Simulation summary

Ti2SiPTe2 (P-4m2) / r2SCAN+D3(BJ) / lowest optical phonon frequency at Γ (imaginary shown as negative) 72.64 1/cm